First-principles data

Within r2SCAN meta-GGA, the Zr-O pair (Zr<sub>Ga</sub>–O<sub>i</sub>) in β-Ga<sub>2</sub>O<sub>3</sub> (in its lowest form at each charge) (remark: the pair may not be bound; the supercell may bias an open shell's anisotropy; not checked against measurements) is found to have a gradient of formation energy against tensile biaxial strain, (001) plane, charge +2, p-type limit (E<sub>F</sub> at VBM) of -249 meV/% and a dE_f/dε (uniaxial stress ∥ [100], tensile ε > 0, q = +2, E<sub>F</sub> = E<sub>VBM</sub>) of -17 meV/%.